Task: estimate the rev-vdW-DF2 result for the reaction Ir(MeCp)* → Ir(cyclo[C(CH2)CHCHCHCH])* + H* on Ir(100) (remark: the barrier may be too low, as DFT didn't follow the whole path).
Answer: length of the breaking C-H bond in the transition state 1.41 Å, imaginary frequency of the transition state (magnitude, rigid slab) 671 cm⁻¹, transition-state net Bader charge of the adsorbate -0.15 e and zero-point energy contribution to the forward activation barrier -0.17 eV